Calculated properties

Task: estimate the transition-state theory with Eckart tunneling on ωB97M-V//ωB97X-D3(BJ) result for the gas-phase ligand exchange Ru(C2H5)Cp(CO)2 + AlCl3 → Ru(C2H5)Cl(CO)2 + AlCpCl2 (remark: not checked against measurements; in ωB97M-V at 300 °C it's limited by the products' separation, so only an upper bound).
Answer: common logarithm of the high-pressure limiting rate coefficient in cm³ molecule⁻¹ s⁻¹ at 100 °C -29.8, common logarithm of the high-pressure limiting rate coefficient in cm³ molecule⁻¹ s⁻¹ at 200 °C -25.1, common logarithm of the high-pressure limiting rate coefficient in cm³ molecule⁻¹ s⁻¹ at 300 °C -22.0 and common logarithm of the high-pressure limiting rate coefficient in cm³ molecule⁻¹ s⁻¹ at 400 °C -19.9

Q: What does transition-state theory with Eckart tunneling on ωB97M-V//ωB97X-D3(BJ) give for the abstraction Al(CH₃)₂Cl(g) + H(g) → Al(CH₂)(CH₃)Cl(g) + H₂(g)?
A: The common logarithm of the high-pressure limiting rate coefficient in cm³ molecule⁻¹ s⁻¹ at 100 °C is -15.0, the common logarithm of the high-pressure limiting rate coefficient in cm³ molecule⁻¹ s⁻¹ at 200 °C is -14.1, the common logarithm of the high-pressure limiting rate coefficient in cm³ molecule⁻¹ s⁻¹ at 300 °C is -13.4 and the common logarithm of the high-pressure limiting rate coefficient in cm³ molecule⁻¹ s⁻¹ at 400 °C is -13.0.

Task: estimate the transition-state theory with Eckart tunneling on ωB97M-V//ωB97X-D3(BJ) result for the gas-phase reaction of Co(CO)₃ with Si₂H₆ giving the oxidative-addition product Co(SiH₃)₂(CO)₃ (remark: this method missed its lab check on rates; overstated, as the saddle lies below the reactants; may be far slower at low pressure).
Answer: common logarithm of the high-pressure limiting rate coefficient in cm³ molecule⁻¹ s⁻¹ at 100 °C -11.6, common logarithm of the high-pressure limiting rate coefficient in cm³ molecule⁻¹ s⁻¹ at 200 °C -12.2, common logarithm of the high-pressure limiting rate coefficient in cm³ molecule⁻¹ s⁻¹ at 300 °C -12.5 and common logarithm of the high-pressure limiting rate coefficient in cm³ molecule⁻¹ s⁻¹ at 400 °C -12.7

Q: What does transition-state theory with Eckart tunneling on PW6B95-D3(BJ)//ωB97X-D3(BJ) give for the gas-phase ligand-exchange reaction TaF₅ + SiH₃N(CH₃)₂ → Ta(N(CH₃)₂)F₄ + SiH₃F (remark: not checked against measurements; overstated, as the saddle lies below the reactants)?
A: The common logarithm of the high-pressure limiting rate coefficient in cm³ molecule⁻¹ s⁻¹ at 100 °C is -12.3, the common logarithm of the high-pressure limiting rate coefficient in cm³ molecule⁻¹ s⁻¹ at 200 °C is -13.0, the common logarithm of the high-pressure limiting rate coefficient in cm³ molecule⁻¹ s⁻¹ at 300 °C is -13.4 and the common logarithm of the high-pressure limiting rate coefficient in cm³ molecule⁻¹ s⁻¹ at 400 °C is -13.7.

Task: estimate the transition-state theory with Eckart tunneling on CCSD(T)//ωB97X-D3(BJ) result for the silylation channel of the gas-phase SiH₂Cl₂ + Si₂Cl₆ reaction leading to SiH₂ClSiCl₃ + SiCl₄ (remark: not checked against measurements).
Answer: common logarithm of the high-pressure limiting rate coefficient in cm³ molecule⁻¹ s⁻¹ at 100 °C -55.0, common logarithm of the high-pressure limiting rate coefficient in cm³ molecule⁻¹ s⁻¹ at 200 °C -46.6, common logarithm of the high-pressure limiting rate coefficient in cm³ molecule⁻¹ s⁻¹ at 300 °C -41.1 and common logarithm of the high-pressure limiting rate coefficient in cm³ molecule⁻¹ s⁻¹ at 400 °C -37.1

Task: estimate the transition-state theory with Eckart tunneling on PW6B95-D3(BJ)//ωB97X-D3(BJ) result for the gas-phase abstraction Ni(dmap)2 + OH → Ni(CH3N(CH3)CH2CH(CH2)O)(dmap) + H2O (dmap: 1-dimethylamino-2-propoxide) (remark: not checked against measurements; overstated, as the saddle lies below the reactants).
Answer: common logarithm of the high-pressure limiting rate coefficient in cm³ molecule⁻¹ s⁻¹ at 100 °C -10.3, common logarithm of the high-pressure limiting rate coefficient in cm³ molecule⁻¹ s⁻¹ at 200 °C -10.9, common logarithm of the high-pressure limiting rate coefficient in cm³ molecule⁻¹ s⁻¹ at 300 °C -11.3 and common logarithm of the high-pressure limiting rate coefficient in cm³ molecule⁻¹ s⁻¹ at 400 °C -11.5

Q: What does transition-state theory with Eckart tunneling on r2SCAN-D4//ωB97X-D3(BJ) give for the homogeneous gas-phase protolytic reaction between SiH₂I₂ and HCl producing SiH₂ClI and HI (remark: the same calculation in ωB97M-V missed its lab check on rates)?
A: The common logarithm of the high-pressure limiting rate coefficient in cm³ molecule⁻¹ s⁻¹ at 100 °C is -31.1, the common logarithm of the high-pressure limiting rate coefficient in cm³ molecule⁻¹ s⁻¹ at 200 °C is -27.2, the common logarithm of the high-pressure limiting rate coefficient in cm³ molecule⁻¹ s⁻¹ at 300 °C is -24.6 and the common logarithm of the high-pressure limiting rate coefficient in cm³ molecule⁻¹ s⁻¹ at 400 °C is -22.8.

Q: What does transition-state theory with Eckart tunneling on PW6B95-D3(BJ)//ωB97X-D3(BJ) give for the gas-phase reaction HfCpCl3 + cyclo[NHSiH2NHSiH2] → Hf(cyclo[NSiH2NHSiH2])CpCl2 + HCl (second reactant: a molecular model of a silazane ring of two Si; surface modeled: silicon nitride) (remark: not checked against measurements; a structure keeps a stray imaginary mode; a lower saddle may exist)?
A: The common logarithm of the high-pressure limiting rate coefficient in cm³ molecule⁻¹ s⁻¹ at 100 °C is -23.1, the common logarithm of the high-pressure limiting rate coefficient in cm³ molecule⁻¹ s⁻¹ at 200 °C is -21.5, the common logarithm of the high-pressure limiting rate coefficient in cm³ molecule⁻¹ s⁻¹ at 300 °C is -20.5 and the common logarithm of the high-pressure limiting rate coefficient in cm³ molecule⁻¹ s⁻¹ at 400 °C is -19.8.

Q: What does transition-state theory with Eckart tunneling on ωB97M-V//ωB97X-D3(BJ) give for the gas-phase ligand exchange TaCl5 + Si2H6 → TaHCl4 + SiH3SiH2Cl (remark: not checked against measurements)?
A: The common logarithm of the high-pressure limiting rate coefficient in cm³ molecule⁻¹ s⁻¹ at 100 °C is -24.9, the common logarithm of the high-pressure limiting rate coefficient in cm³ molecule⁻¹ s⁻¹ at 200 °C is -22.6, the common logarithm of the high-pressure limiting rate coefficient in cm³ molecule⁻¹ s⁻¹ at 300 °C is -21.1 and the common logarithm of the high-pressure limiting rate coefficient in cm³ molecule⁻¹ s⁻¹ at 400 °C is -20.0.

Q: What does transition-state theory with Eckart tunneling on r2SCAN-D4//ωB97X-D3(BJ) give for the gas-phase ligand exchange PtF6 + AlCl3 → PtClF5 + AlCl2F (remark: not checked against measurements; in ωB97M-V at 300 °C it's limited by collisions, so only an upper bound; overstated, as the saddle lies below the reactants; the pair may be trapped as a complex; strong spin-orbit coupling is left out)?
A: The common logarithm of the high-pressure limiting rate coefficient in cm³ molecule⁻¹ s⁻¹ at 100 °C is -9.6, the common logarithm of the high-pressure limiting rate coefficient in cm³ molecule⁻¹ s⁻¹ at 200 °C is -9.6, the common logarithm of the high-pressure limiting rate coefficient in cm³ molecule⁻¹ s⁻¹ at 300 °C is -9.5 and the common logarithm of the high-pressure limiting rate coefficient in cm³ molecule⁻¹ s⁻¹ at 400 °C is -9.5.

Q: What does transition-state theory with Eckart tunneling on ωB97M-V//ωB97X-D3(BJ) give for the gas-phase ligand-exchange reaction MoO₂Cl₂ + Zn(C₂H₅)₂ → MoO₂(C₂H₅)Cl + Zn(C₂H₅)Cl (remark: not checked against measurements)?
A: The common logarithm of the high-pressure limiting rate coefficient in cm³ molecule⁻¹ s⁻¹ at 100 °C is -16.7, the common logarithm of the high-pressure limiting rate coefficient in cm³ molecule⁻¹ s⁻¹ at 200 °C is -16.6, the common logarithm of the high-pressure limiting rate coefficient in cm³ molecule⁻¹ s⁻¹ at 300 °C is -16.4 and the common logarithm of the high-pressure limiting rate coefficient in cm³ molecule⁻¹ s⁻¹ at 400 °C is -16.3.

Task: estimate the transition-state theory with Eckart tunneling on r2SCAN-D4//ωB97X-D3(BJ) result for the gas-phase ligand-exchange reaction Ga(CH₃)₃ + SiH₂Cl₂ → GaH(CH₃)₂ + SiHCl₂CH₃ (remark: not checked against measurements).
Answer: common logarithm of the high-pressure limiting rate coefficient in cm³ molecule⁻¹ s⁻¹ at 100 °C -25.7, common logarithm of the high-pressure limiting rate coefficient in cm³ molecule⁻¹ s⁻¹ at 200 °C -23.4, common logarithm of the high-pressure limiting rate coefficient in cm³ molecule⁻¹ s⁻¹ at 300 °C -22.0 and common logarithm of the high-pressure limiting rate coefficient in cm³ molecule⁻¹ s⁻¹ at 400 °C -20.9

Task: estimate the transition-state theory with Eckart tunneling on ωB97M-V//ωB97X-D3(BJ) result for the gas-phase protolysis Co(tmeda)Cl2 + HI → Co(tmeda)ClI + HCl (tmeda: tetramethylethylenediamine) (remark: this method missed its lab check on rates).
Answer: common logarithm of the high-pressure limiting rate coefficient in cm³ molecule⁻¹ s⁻¹ at 100 °C -15.2, common logarithm of the high-pressure limiting rate coefficient in cm³ molecule⁻¹ s⁻¹ at 200 °C -14.9, common logarithm of the high-pressure limiting rate coefficient in cm³ molecule⁻¹ s⁻¹ at 300 °C -14.7 and common logarithm of the high-pressure limiting rate coefficient in cm³ molecule⁻¹ s⁻¹ at 400 °C -14.5

Task: estimate the transition-state theory with Eckart tunneling on CCSD(T)//ωB97X-D3(BJ) (ωB97X-V for some structures) result for the gas-phase oxidative addition MoCp(CO)(NO) + HCl → MoHCpCl(CO)(NO) (remark: the same calculation in ωB97M-V missed its lab check on rates; in ωB97M-V at 300 °C it's limited by collisions, so only an upper bound; overstated, as the saddle lies below the reactants; may be far slower at low pressure; its basis overbinds saddles with such heavy atoms, so the barrier is probably too low).
Answer: common logarithm of the high-pressure limiting rate coefficient in cm³ molecule⁻¹ s⁻¹ at 100 °C -9.4, common logarithm of the high-pressure limiting rate coefficient in cm³ molecule⁻¹ s⁻¹ at 200 °C -9.4, common logarithm of the high-pressure limiting rate coefficient in cm³ molecule⁻¹ s⁻¹ at 300 °C -9.3 and common logarithm of the high-pressure limiting rate coefficient in cm³ molecule⁻¹ s⁻¹ at 400 °C -9.3

Task: estimate the transition-state theory with Eckart tunneling on r2SCAN-D4//ωB97X-D3(BJ) result for the gas-phase reaction CoCp2 + Si(OH)4 → Co(OSi(OH)3)Cp + CpH (second reactant: a molecular model of a silanol, in a model with no Si-H; surface modeled: silica) (remark: not checked against measurements; needs a change of spin, so may be far slower).
Answer: log₁₀ k_∞(100 °C) on the quartet PES (k_∞ in cm³ molecule⁻¹ s⁻¹) -24.9, log₁₀ k_∞(200 °C) on the quartet PES (k_∞ in cm³ molecule⁻¹ s⁻¹) -22.6, log₁₀ k_∞(300 °C) on the quartet PES (k_∞ in cm³ molecule⁻¹ s⁻¹) -21.1 and log₁₀ k_∞(400 °C) on the quartet PES (k_∞ in cm³ molecule⁻¹ s⁻¹) -20.0

Task: estimate the transition-state theory with Eckart tunneling on PW6B95-D3(BJ)//ωB97X-D3(BJ) (ωB97X-V for some structures) result for the gas-phase reaction MoOF4 + SiH3OH → Mo(OSiH3)(OH)F4 (second reactant: a molecular model of a lone silanol, in its smallest model; surface modeled: silica) (remark: not checked against measurements).
Answer: common logarithm of the high-pressure limiting rate coefficient in cm³ molecule⁻¹ s⁻¹ at 100 °C -26.8, common logarithm of the high-pressure limiting rate coefficient in cm³ molecule⁻¹ s⁻¹ at 200 °C -24.4, common logarithm of the high-pressure limiting rate coefficient in cm³ molecule⁻¹ s⁻¹ at 300 °C -22.7 and common logarithm of the high-pressure limiting rate coefficient in cm³ molecule⁻¹ s⁻¹ at 400 °C -21.5

Q: What does transition-state theory with Eckart tunneling on r2SCAN-D4//ωB97X-D3(BJ) give for the gas-phase reaction MoO2Br2 + SiH(OSiH3)3 → Mo(OSi(OSiH3)3)(OH)Br2 (second reactant: a molecular model of a hydride; surface modeled: silica) (remark: not checked against measurements; needs a change of spin, so may be far slower)?
A: The singlet-channel log₁₀[k_∞(100 °C)/(cm³ molecule⁻¹ s⁻¹)] is -37.4, the singlet-channel log₁₀[k_∞(200 °C)/(cm³ molecule⁻¹ s⁻¹)] is -32.9, the singlet-channel log₁₀[k_∞(300 °C)/(cm³ molecule⁻¹ s⁻¹)] is -30.0 and the singlet-channel log₁₀[k_∞(400 °C)/(cm³ molecule⁻¹ s⁻¹)] is -27.9.

Q: What does transition-state theory with Eckart tunneling on PW6B95-D3(BJ)//ωB97X-D3(BJ) give for the gas-phase reaction CoCp(CO)2 + SiH(NH2)3 → CoH(CO)2 + Si(NH2)3(cyclo[CHCHCHCHCH]) (second reactant: a molecular model of a hydride on nitride; surface modeled: silicon nitride) (remark: not checked against measurements; another of the model's groups binds in the highest saddle, which may lie too low; needs a change of spin, so may be far slower)?
A: The log10 k_HPL (triplet pathway, T = 100 °C, k in cm³/molecule/s) is -33.9, the log10 k_HPL (triplet pathway, T = 200 °C, k in cm³/molecule/s) is -28.7, the log10 k_HPL (triplet pathway, T = 300 °C, k in cm³/molecule/s) is -26.2 and the log10 k_HPL (triplet pathway, T = 400 °C, k in cm³/molecule/s) is -24.5.

Q: What does transition-state theory with Eckart tunneling on PBE0-D3(BJ)//ωB97X-D3(BJ) give for the gas-phase reaction WF6 + Si(CH3)(OSiH3)3 → W(CH3)F5 + SiF(OSiH3)3 (second reactant: a molecular model of a methyl; surface modeled: a low-k organosilicate) (remark: not checked against measurements)?
A: The common logarithm of the high-pressure limiting rate coefficient in cm³ molecule⁻¹ s⁻¹ at 100 °C is -47.3, the common logarithm of the high-pressure limiting rate coefficient in cm³ molecule⁻¹ s⁻¹ at 200 °C is -40.8, the common logarithm of the high-pressure limiting rate coefficient in cm³ molecule⁻¹ s⁻¹ at 300 °C is -36.5 and the common logarithm of the high-pressure limiting rate coefficient in cm³ molecule⁻¹ s⁻¹ at 400 °C is -33.4.

Q: What does transition-state theory with Eckart tunneling on CCSD(T)//ωB97X-D3(BJ) give for the homogeneous gas-phase protolytic reaction between AlH(CH₃)₂ and H₂O₂ producing Al(CH₃)₂(OOH) and H₂ (remark: the same calculation in ωB97M-V missed its lab check on rates; overstated, as the saddle lies below the reactants)?
A: The common logarithm of the high-pressure limiting rate coefficient in cm³ molecule⁻¹ s⁻¹ at 100 °C is -12.1, the common logarithm of the high-pressure limiting rate coefficient in cm³ molecule⁻¹ s⁻¹ at 200 °C is -12.4, the common logarithm of the high-pressure limiting rate coefficient in cm³ molecule⁻¹ s⁻¹ at 300 °C is -12.7 and the common logarithm of the high-pressure limiting rate coefficient in cm³ molecule⁻¹ s⁻¹ at 400 °C is -12.8.

Q: What does transition-state theory with Eckart tunneling on PBE0-D3(BJ)//ωB97X-D3(BJ) give for the gas-phase abstraction Ir(acac)(cod) + OH → Ir(CH3C(O)CHC(CH2)O)(cod) + H2O (acac: acetylacetonate, cod: 1,5-cyclooctadiene) (remark: not checked against measurements; part of the path wasn't followed, so the barrier may be higher; overstated, as the saddle lies below the reactants)?
A: The common logarithm of the high-pressure limiting rate coefficient in cm³ molecule⁻¹ s⁻¹ at 100 °C is -10.6, the common logarithm of the high-pressure limiting rate coefficient in cm³ molecule⁻¹ s⁻¹ at 200 °C is -11.4, the common logarithm of the high-pressure limiting rate coefficient in cm³ molecule⁻¹ s⁻¹ at 300 °C is -11.8 and the common logarithm of the high-pressure limiting rate coefficient in cm³ molecule⁻¹ s⁻¹ at 400 °C is -12.1.

Task: estimate the transition-state theory with Eckart tunneling on ωB97M-V//ωB97X-D3(BJ) result for the gas-phase reaction SiCl(CH3)3 + Si(OH)(NH2)3 → Si(CH3)3(OSi(NH2)3) + HCl (second reactant: a molecular model of a silanol on nitride; surface modeled: silicon nitride) (remark: not checked against measurements).
Answer: common logarithm of the high-pressure limiting rate coefficient in cm³ molecule⁻¹ s⁻¹ at 100 °C -28.3, common logarithm of the high-pressure limiting rate coefficient in cm³ molecule⁻¹ s⁻¹ at 200 °C -25.7, common logarithm of the high-pressure limiting rate coefficient in cm³ molecule⁻¹ s⁻¹ at 300 °C -24.0 and common logarithm of the high-pressure limiting rate coefficient in cm³ molecule⁻¹ s⁻¹ at 400 °C -22.7

Task: estimate the transition-state theory with Eckart tunneling on ωB97M-V//ωB97X-D3(BJ) result for the gas-phase reaction MoO2Br2 + SiH(OSiH3)3 → MoO2(Si(OSiH3)3)Br + HBr (second reactant: a molecular model of a hydride; surface modeled: silica) (remark: not checked against measurements; another of the model's groups binds in the highest saddle, which may lie too low).
Answer: common logarithm of the high-pressure limiting rate coefficient in cm³ molecule⁻¹ s⁻¹ at 100 °C -38.7, common logarithm of the high-pressure limiting rate coefficient in cm³ molecule⁻¹ s⁻¹ at 200 °C -33.9, common logarithm of the high-pressure limiting rate coefficient in cm³ molecule⁻¹ s⁻¹ at 300 °C -30.8 and common logarithm of the high-pressure limiting rate coefficient in cm³ molecule⁻¹ s⁻¹ at 400 °C -28.5

Task: estimate the transition-state theory with Eckart tunneling on PW6B95-D3(BJ)//ωB97X-D3(BJ) result for the gas-phase oxidative addition Rh(hfac)(CO)2 + H2 → RhH2(hfac)(CO)2 (hfac: hexafluoroacetylacetonate) (remark: the same calculation in ωB97M-V missed its lab check on rates; may be far slower at low pressure).
Answer: common logarithm of the high-pressure limiting rate coefficient in cm³ molecule⁻¹ s⁻¹ at 100 °C -25.4, common logarithm of the high-pressure limiting rate coefficient in cm³ molecule⁻¹ s⁻¹ at 200 °C -22.4, common logarithm of the high-pressure limiting rate coefficient in cm³ molecule⁻¹ s⁻¹ at 300 °C -20.5 and common logarithm of the high-pressure limiting rate coefficient in cm³ molecule⁻¹ s⁻¹ at 400 °C -19.1